the gas-phase reaction e + GaI₂ → GaI + I⁺ + 2e was studied in ωB97M-V//ωB97X-D3(BJ) (remark: not checked against measurements), where its thermochemical reaction threshold ΔE(0 K) equals 11.25 eV. the gas-phase dissociative ionization e⁻ + Al(EtCp)Me → Al(EtCp)⁺ + CH3 + 2 e⁻ was studied in B2GP-PLYP-D3(BJ)//ωB97X-D3(BJ) (remark: not checked against measurements), where its thermochemical reaction threshold ΔE(0 K) equals 8.38 eV. Within r²SCAN-D4//ωB97X-D3(BJ), the gas-phase dissociative ionization e⁻ + Y(MeCp) → Y⁺ + MeCp + 2 e⁻ (remark: not checked against measurements; a ground state's spin is unsure) is found to have a thermochemical reaction threshold ΔE(0 K) of 9.77 eV. the gas-phase dissociative electron attachment e⁻ + OsH2 → OsH + H⁻ was studied in CCSD(T)//ωB97X-D3(BJ) (remark: not checked against measurements), where its thermochemical reaction threshold ΔE(0 K) equals 2.05 eV. the gas-phase reaction e + BH₃(NH₃) → BH₂(NH₃) + H⁺ + 2e was studied in B2GP-PLYP-D3(BJ)//ωB97X-D3(BJ) (remark: not checked against measurements), where its thermochemical reaction threshold ΔE(0 K) equals 17.83 eV. Within ωB97M-V//ωB97X-D3(BJ), the gas-phase dissociative ionization e⁻ + Ni(CO)3 → Ni(CO)2 + CO⁺ + 2 e⁻ (remark: not checked against measurements) is found to have a thermochemical reaction threshold ΔE(0 K) of 15.49 eV. Within r²SCAN-D4//ωB97X-D3(BJ), the electron-attachment-induced fragmentation of vapor-phase IrO₂Cl₂ into IrO₂Cl⁻ and neutral Cl (remark: not checked against measurements) is found to have a thermochemical reaction threshold ΔE(0 K) of -0.85 eV. Within PBE0-D3(BJ)//ωB97X-D3(BJ), the production of SH⁻ plus In(SH) by dissociative attachment of a free electron to vapor-phase In(SH)₂ (remark: not checked against measurements) is found to have a thermochemical reaction threshold ΔE(0 K) of -0.72 eV. Within B2GP-PLYP-D3(BJ)//ωB97X-D3(BJ), the gas-phase dissociative ionization e⁻ + Rh(hfac)(C2H4) → Rh(hfac)⁺ + C2H4 + 2 e⁻ (hfac: hexafluoroacetylacetonato) (remark: not checked against measurements) is found to have a thermochemical reaction threshold ΔE(0 K) of 10.10 eV. H⁻ formation via the gas-phase ion-pair process SH + e → H⁻ + S⁺ + e was studied in r²SCAN-D4//ωB97X-D3(BJ) (remark: not checked against measurements), where its thermochemical reaction threshold ΔE(0 K) equals 13.37 eV. Within CCSD(T)//ωB97X-D3(BJ), the gas-phase dissociative ionization e⁻ + LaBr3 → LaBr2⁺ + Br + 2 e⁻ (remark: not checked against measurements) is found to have a thermochemical reaction threshold ΔE(0 K) of 10.61 eV. the gas-phase dissociative ionization e⁻ + Fe(C2Me2)(CO)3 → Fe(CO)3 + MeC≡CMe⁺ + 2 e⁻ (C2Me2: 2-butyne) was studied in r²SCAN-D4//ωB97X-D3(BJ) (remark: not checked against measurements; the double hybrid and the other functionals disagree), where its thermochemical reaction threshold ΔE(0 K) equals 11.09 eV. Within B2GP-PLYP-D3(BJ)//ωB97X-D3(BJ), the gas-phase ion-pair formation e⁻ + Sn(SiMe3)Cl3 → Sn(SiMe3)Cl2⁺ + Cl⁻ + e⁻ (remark: not checked against measurements) is found to have a thermochemical reaction threshold ΔE(0 K) of 7.12 eV. the gas-phase dissociative electron attachment e⁻ + Si(NMe2)3(OMe) → Si(NMe2)2(OMe)⁻ + NMe2 was studied in B2GP-PLYP-D3(BJ)//ωB97X-D3(BJ) (remark: not checked against measurements), where its thermochemical reaction threshold ΔE(0 K) equals 3.29 eV. the electron-impact fragmentation of IrBr₂ gas into the cation IrBr⁺ and the atomic anion Br⁻ was studied in r²SCAN-D4//ωB97X-D3(BJ) (remark: not checked against measurements), where its thermochemical reaction threshold ΔE(0 K) equals 9.13 eV. Within CCSD(T)//ωB97X-D3(BJ), dissociative electron capture by gaseous AlCl₃(AsH₃) to give AlCl₂(AsH₃) + Cl⁻ (remark: not checked against measurements) is found to have a thermochemical reaction threshold ΔE(0 K) of 1.66 eV. Within CCSD(T)//ωB97X-D3(BJ), the gas-phase dissociative ionization e⁻ + Rh(C2H4)2 → Rh(C2H4) + C2H4⁺ + 2 e⁻ (remark: not checked against measurements) is found to have a thermochemical reaction threshold ΔE(0 K) of 11.92 eV. Within r²SCAN-D4//ωB97X-D3(BJ), the gas-phase dissociative ionization e⁻ + SnF4(NCMe) → SnF3(NCMe)⁺ + F + 2 e⁻ (NCMe: acetonitrile) (remark: not checked against measurements) is found to have a thermochemical reaction threshold ΔE(0 K) of 12.15 eV. the gas-phase dissociative ionization e⁻ + SiHMe2Cl → SiHMeCl⁺ + CH3 + 2 e⁻ was studied in ωB97M-V//ωB97X-D3(BJ) (remark: not checked against measurements), where its thermochemical reaction threshold ΔE(0 K) equals 11.10 eV. the gas-phase dissociative ionization e⁻ + AlCl(NMe3) → Al(NMe3) + Cl⁺ + 2 e⁻ was studied in B2GP-PLYP-D3(BJ)//ωB97X-D3(BJ) (remark: not checked against measurements), where its thermochemical reaction threshold ΔE(0 K) equals 18.03 eV. Within r²SCAN-D4//ωB97X-D3(BJ), the gas-phase dissociative electron attachment e⁻ + SiMe(NCO) → Si(NCO) + CH3⁻ (remark: not checked against measurements) is found to have a thermochemical reaction threshold ΔE(0 K) of 2.99 eV. dissociative ionization of gaseous Ni(PH₃) by electron impact yielding Ni⁺ + PH₃ + 2 e⁻ was studied in PBE0-D3(BJ)//ωB97X-D3(BJ) (remark: not checked against measurements), where its thermochemical reaction threshold ΔE(0 K) equals 8.54 eV. the gas-phase dissociative ionization e⁻ + GeMe3(vinyl) → GeMe3 + C2H3⁺ + 2 e⁻ was studied in ωB97M-V//ωB97X-D3(BJ) (remark: not checked against measurements), where its thermochemical reaction threshold ΔE(0 K) equals 12.23 eV. the gas-phase dissociative ionization e⁻ + WF4Cl2 → WF4Cl + Cl⁺ + 2 e⁻ was studied in ωB97M-V//ωB97X-D3(BJ) (remark: not checked against measurements), where its thermochemical reaction threshold ΔE(0 K) equals 15.74 eV.